Cu<sub>3</sub>Pd<sub>8</sub>(100) slab (C2/m, #12), thickness t = 8.3 Å / PBEsol / D(E) averaged from about 0.2 eV below to about 0.2 eV above E<sub>F</sub>: 1.386 states/eV per atom